## ordered Ga₀.₇₅Al₀.₂₅P₀.₅As₀.₅ in Cm, -0.75% strain applied along the [001] axis
DFT (PBE) results
minimum optical phonon frequency ω_min at the Γ point (imaginary modes negative): 65.95 cm^-1

## Ti6ZnSn in P-6m2
DFT (PBE) results
minimum optical phonon frequency ω_min at the Γ point (imaginary modes negative): 114.0 cm^-1

## Cs2PdF6 in Fm-3m, on the lattice of Rb2PdF6
SevenNet-0+D3(BJ) (machine-learned potential) results
minimum optical phonon frequency ω_min at the Γ point (imaginary modes negative): 70.67 cm^-1

## Ti4NbN5 in R-3m
SevenNet-0 (machine-learned potential) results
minimum optical phonon frequency ω_min at the Γ point (imaginary modes negative): 98.83 cm^-1

## Ba₃Fe₂O₅Se in P4/mmm
MACE-MPA-0 (machine-learned potential) results
minimum optical phonon frequency ω_min at the Γ point (imaginary modes negative): 54.83 cm^-1

## ordered Ge₀.₂₅Si₀.₇₅ in Pmn2₁, biaxial ε_∥ = +3%, (010) plane
GFN1-xTB (tight binding) results
minimum optical phonon frequency ω_min at the Γ point (imaginary modes negative): 84.81 cm^-1

## ZnTiIr₂ in Fm-3m, under biaxial strain of -2.4% in the (111) plane, other dimensions fixed
DFT (PBE) results
minimum optical phonon frequency ω_min at the Γ point (imaginary modes negative): 172.5 cm^-1

## LiHgP in F-43m, under biaxial strain of +3% in the (111) plane, other dimensions fixed
DFT-LDA results
minimum optical phonon frequency ω_min at the Γ point (imaginary modes negative): 137.5 cm^-1

## IrCo₃Si₄ in R3
SevenNet-l3i5 (machine-learned potential) results
minimum optical phonon frequency ω_min at the Γ point (imaginary modes negative): 104.3 cm^-1

## beta-NiZn in Pm-3m, -3.6% strain applied along the [001] axis
DFT (PBE) results
minimum optical phonon frequency ω_min at the Γ point (imaginary modes negative): 228.5 cm^-1

## tiemannite (mercury selenide), under biaxial strain of +2.4% in the (111) plane, other dimensions fixed
PBEsol+D3(BJ)-ATM results
minimum optical phonon frequency ω_min at the Γ point (imaginary modes negative): 117.6 cm^-1

## Ti3Mo5N8 in Pmm2
PET-MAD-S 1.6 (machine-learned potential) results
minimum optical phonon frequency ω_min at the Γ point (imaginary modes negative): 128.6 cm^-1

## ordered Sc₀.₅In₀.₅N in P4/mmm, +2% strain applied along the [001] axis
r2SCAN meta-GGA results
minimum optical phonon frequency ω_min at the Γ point (imaginary modes negative): 158.2 cm^-1

## Ga₆AsSb₅ in Cm
PET-OMAD-S (machine-learned potential) results
minimum optical phonon frequency ω_min at the Γ point (imaginary modes negative): 40.40 cm^-1

## ordered ZnSn₀.₅Ge₀.₅N₂ in Pc
PET-OMat-S+D3(BJ) (machine-learned potential) results
minimum optical phonon frequency ω_min at the Γ point (imaginary modes negative): 103.7 cm^-1

## Ca₂AsCl in P3m1
PBE+D3 results
minimum optical phonon frequency ω_min at the Γ point (imaginary modes negative): 89.17 cm^-1

## TiSiC2 in P3m1
DFT (PBEsol) results
minimum optical phonon frequency ω_min at the Γ point (imaginary modes negative): 86.64 cm^-1

## In2PAs in P-4m2, +4.5% uniaxial strain along [001], other dimensions held
PET-OMAD-S (machine-learned potential) results
minimum optical phonon frequency ω_min at the Γ point (imaginary modes negative): 61.97 cm^-1

## ordered Zr₀.₅Ti₀.₅SSe in P3m1, biaxial ε_∥ = -3%, (0001) plane
MACE-MPA-0+D3(BJ) (machine-learned potential) results
minimum optical phonon frequency ω_min at the Γ point (imaginary modes negative): 31.84 cm^-1

## ordered In₀.₆₂₅Ga₀.₃₇₅Te in C2
PET-OMAD-S (machine-learned potential) results
minimum optical phonon frequency ω_min at the Γ point (imaginary modes negative): 25.08 cm^-1

## NaBrF in I4/mmm
DFT (PBEsol) results
minimum optical phonon frequency ω_min at the Γ point (imaginary modes negative): 54.77 cm^-1

## Zn4NSbBr2 in I-4m2
PET-OMAD-S (machine-learned potential) results
minimum optical phonon frequency ω_min at the Γ point (imaginary modes negative): -244.0 cm^-1

## Pb₂HfSnO₆ in Pmm2
MACE-MPA-0 (machine-learned potential) results
minimum optical phonon frequency ω_min at the Γ point (imaginary modes negative): -62.05 cm^-1

## SnCdO2, sheet
DFT-LDA results
minimum optical phonon frequency ω_min at the Γ point (imaginary modes negative): 124.5 cm^-1

## ZrCoBi in F-43m, -1.5% uniaxial strain along [110]
DFT-LDA results
minimum optical phonon frequency ω_min at the Γ point (imaginary modes negative): 185.9 cm^-1

## In3P2As in P3m1
DFT (PBE) results
minimum optical phonon frequency ω_min at the Γ point (imaginary modes negative): 40.92 cm^-1

## Ta₅TiC₆ in C2/m
SevenNet-0 (machine-learned potential) results
minimum optical phonon frequency ω_min at the Γ point (imaginary modes negative): 74.35 cm^-1

## 2H-LiNbS₂, -2.4% strain applied along the [11-20] axis
DFT (PBEsol) results
minimum optical phonon frequency ω_min at the Γ point (imaginary modes negative): 61.26 cm^-1

## Fe₄Co₃Ni in Pmm2
EAM (force field) results
minimum optical phonon frequency ω_min at the Γ point (imaginary modes negative): 74.69 cm^-1

## delafossite YCuO₂ in R-3m, +0.5% strain applied along the [0001] axis
DFT (PBEsol) results
minimum optical phonon frequency ω_min at the Γ point (imaginary modes negative): 123.5 cm^-1
mean electronic dielectric constant ε_∞: 5.023
static refractive index n(0) averaged over directions: 2.241
extraordinary minus ordinary refractive index: -0.133

## K2ClBr in P4/mmm, at 4.5 GPa
DFT (PBE) results
minimum optical phonon frequency ω_min at the Γ point (imaginary modes negative): 37.10 cm^-1
mean electronic dielectric constant ε_∞: 2.619
static refractive index n(0) averaged over directions: 1.619
extraordinary minus ordinary refractive index: -0.003

## Sb₂SeTe₂, sheet, strained +1.2% along both in-plane axes
r2SCAN meta-GGA results
minimum optical phonon frequency ω_min at the Γ point (imaginary modes negative): 41.18 cm^-1